Compound  Symmetry  Case  Functional  Remark  Surface formation energy [J/m^2]
ErPtSi  Pnma  (101) surface  r2SCAN  -  1.35
PdYSb (100) surface  F-43m, #216  another cut  r2SCAN+rVV10  may be polar  1.35
SmPt2Si2  P4/nmm  (113) surface  r2SCAN  -  1.48
LuPt2Si  Pnma  (201) surface  r2SCAN  -  1.58
RuNbSb (100) surface  F-43m, #216  -  r2SCAN+rVV10  -  2.47
LiMgSb  F-43m  (211) surface  r2SCAN+rVV10  -  0.81
Pt9Sc5Si7 (10-10) surface  P-6, #174  -  r2SCAN  -  1.81
PtCaSi (100) surface  P2_13, #198  -  r2SCAN  -  1.35
half-Heusler CdLiSb (211) surface  -  -  r2SCAN+rVV10  -  0.66
RhZrSb (100) surface  F-43m, #216  -  r2SCAN+rVV10  -  2.02